With rev-vdW-DF2//r²SCAN+rVV10, we obtain for trimethylindium adsorbed on a full inhibitor layer of aniline (bound by aniline → C6H6N* + ½ H2; 4.5 per nm²) on bare (100) face of TiN (1.78 nm² supercell) (remark: not checked against measurements) an E<sub>ads</sub> of the molecule (negative = bound) of -0.44 eV.

Calculations on tetrakis(dimethylamido)hafnium adsorbed on a full inhibitor layer of FC6H4NH2 (bound by FC6H4NH2 → C6H5NF* + ½ H2; 2.7 per nm²) on bare tungsten(110) (1.48 nm² supercell) with optB88-vdW//r²SCAN+rVV10 (remark: not checked against measurements) yield an E<sub>ads</sub> of the molecule (negative = bound) of -1.19 eV.

With optB88-vdW//r²SCAN+rVV10, we obtain for tricarbonyl(trimethylenemethane)ruthenium adsorbed on a full inhibitor layer of (dimethylamino)trimethylsilane (bound by SiMe3(NMe2) → SiC3H9* + C2H6N*; 1.1 per nm²), less one molecule per cell, on O-precovered Ru(0001) (θ = 0.25 ML, hcp hollows, 2×2 structure) (1.76 nm² supercell) (remark: not checked against measurements) an E<sub>ads</sub> of the molecule (negative = bound) of -2.37 eV.

With rev-vdW-DF2//r²SCAN+rVV10, we obtain for SiH2I2 adsorbed on a full inhibitor layer of (dimethylamino)trimethylsilane (bound by SiMe3(NMe2) + H* → SiC3H9* + C2H7N; 2.8 per nm²) on OH-terminated amorphous SiO<sub>2</sub> (4.1 OH nm⁻²) (1.45 nm² supercell) (remark: not checked against measurements; one patch of a glass that a learned potential made; the slab has a lower form) an E<sub>ads</sub> of the molecule (negative = bound) of -0.39 eV.

Calculations on (1-ethyl-1,4-cyclohexadiene)(ethylbenzene)ruthenium adsorbed on a full inhibitor layer of 3-hexyne (bound by hexyne → C6H9* + ½ H2; 2.7 per nm²), less one molecule per cell, on bare Cu(111) (1.48 nm² cell) with rev-vdW-DF2//r²SCAN+rVV10 (remark: not checked against measurements) yield an E<sub>ads</sub> of the molecule (negative = bound) of -0.92 eV.

With optB88-vdW//r²SCAN+rVV10, we obtain for HfCl4 adsorbed on a full inhibitor layer of p-toluidine (bound by toluidine + OH* → C7H8N* + H2O; 4.2 per nm²) on OH-terminated amorphous HfO<sub>2</sub> (6.7 OH nm⁻²) (1.19 nm² supercell) (remark: not checked against measurements; one patch of a glass that a learned potential made) an E<sub>ads</sub> of the molecule (negative = bound) of -0.53 eV.